CaHg₂Sb₂ (I4/mmm, #139), pressure: 4 GPa | DFT-PBE | D(E) averaged from about 0.2 eV below to about 0.2 eV above E_F: 0.451 states/eV per atom
TaVS₂Se₂, sheet | DFT-PBEsol (remark: doubtful) | D(E) averaged from about 0.2 eV below to about 0.2 eV above E_F: 0.507 states/eV per atom
HfCoNi2Si4 (Pm), +1.6% uniaxial strain along [100], other dimensions held | DFT-PBE | D(E) averaged from about 0.2 eV below to about 0.2 eV above E_F: 0.529 states/eV per atom | elastic strain energy: 2.524 meV atom⁻¹ | σ (uniaxial, tension positive): 3.745 GPa
HfNb₂N₃ (P-3m1, #164) | DFT-r2SCAN | D(E) averaged from about 0.2 eV below to about 0.2 eV above E_F: 0.417 states/eV per atom
PdNi₃Ge₂Si₂ (Pm, #6), +2% axial strain in the [001] direction | DFT-PBEsol | D(E) averaged from about 0.2 eV below to about 0.2 eV above E_F: 0.316 states/eV per atom | elastic strain energy: 1.618 meV atom⁻¹ | σ (uniaxial, tension positive): 1.870 GPa
MoNi₃ (Pmmn, #59) | DFT-PBE | D(E) averaged from about 0.2 eV below to about 0.2 eV above E_F: 0.791 states/eV per atom
ZrMoSe4 (P2/m) | rVV10 | D(E) averaged from about 0.2 eV below to about 0.2 eV above E_F: 0.613 states/eV per atom | spin polarization P close to the Fermi level: 0.77 % | highest spin moment of any atom: 0.467 Bohr magnetons
Al2Ti (Fm-3m) | DFT-PBE | D(E) averaged from about 0.2 eV below to about 0.2 eV above E_F: 0.660 states/eV per atom | Fermi-surface average of v_F: 4.116 10⁵ m/s | Hill shear modulus: 7.11 GPa | isotropic Young's modulus in the Voigt–Reuss–Hill (VRH) scheme: 20.64 GPa | elastic tensor component C11: 81.38 GPa | elastic tensor component C12: 66.17 GPa
Ni₄AuCuSn₂ (R-3m, #166), (10-10)-plane biaxial strain: -3.6%, cell clamped out of plane | DFT-r2SCAN | D(E) averaged from about 0.2 eV below to about 0.2 eV above E_F: 0.458 states/eV per atom
ScNbSe3 (R-3), on the lattice of ScNbTe3 | SCAN (remark: doubtful) | D(E) averaged from about 0.2 eV below to about 0.2 eV above E_F: 0.717 states/eV per atom
TaNbCN (P-6m2, #187), (0001) biaxial strain, ε = -1% | DFT-PBEsol | D(E) averaged from about 0.2 eV below to about 0.2 eV above E_F: 0.479 states/eV per atom | elastic strain energy: 5.437 meV atom⁻¹ | mean in-plane normal stress in the tension-positive convention: -7.651 GPa
hcp Re | DFT-r2SCAN (remark: doubtful) | D(E) averaged from about 0.2 eV below to about 0.2 eV above E_F: 0.802 states/eV per atom
monoclinic NbTe2 (C2/m), -0.8% biaxial strain in the (001) plane | PBE+D3(BJ) | D(E) averaged from about 0.2 eV below to about 0.2 eV above E_F: 0.395 states/eV per atom | elastic strain energy: 1.815 meV atom⁻¹ | mean in-plane normal stress in the tension-positive convention: -1.175 GPa
stage-1 LiC₆ | DFT-PBEsol | D(E) averaged from about 0.2 eV below to about 0.2 eV above E_F: 0.159 states/eV per atom
SnCd₂Te₃ (I4/mmm, #139) | DFT (LDA) | D(E) averaged from about 0.2 eV below to about 0.2 eV above E_F: 0.268 states/eV per atom
Sn₃Te₂ (P2₁/m, #11) | DFT-r2SCAN | D(E) averaged from about 0.2 eV below to about 0.2 eV above E_F: 0.297 states/eV per atom